Simulation summary

In experiments on AgInTe2 (I-42d) at ambient pressure, the smallest direct gap is 1.12 eV (300 K, absorption). Calculations on chalcopyrite AgInTe2 (under 3 GPa pressure) with r2SCAN yield a calculated minimum vertical band gap of 0.682 eV.
Calculations on BiGaHf2Pt2 [P-4m2] with CAM-B3LYP yield a calculated minimum vertical band gap of 3.241 eV.
With GLLB-SC, we obtain for S2Sc2Se [Immm] a calculated minimum vertical band gap of 3.034 eV.
With HSE06, we obtain for As2BiInSe2Te4 [Pm] (under biaxial strain of -3% in the (001) plane) a calculated minimum vertical band gap of 0.388 eV.